rev-vdW-DF2 predicts that NH2NH adsorbed on I-precovered Mo(110) with 6.2 I atoms per nm² (1.12 nm² of surface per periodic cell) has a net QTAIM charge on the adsorbate of -0.49 e, a change in work function due to adsorption of -0.21 eV and a highest adsorbate normal-mode frequency (harmonic approximation) of 3292 1/cm. r2SCAN+rVV10 predicts that CoCp2 adsorbed on hydroxylated bixbyite Y2O3(111), with 3.1 bridging OH per nm² (molecular adsorption, coverage 0.52 nm⁻²) has a net atoms-in-molecules (Bader) charge on the adsorbate of -0.02 e, a vacuum level shift upon adsorption of -0.17 eV and an adsorbate spin magnetic moment from Hirshfeld partitioning (absolute value) of 0.97 μB.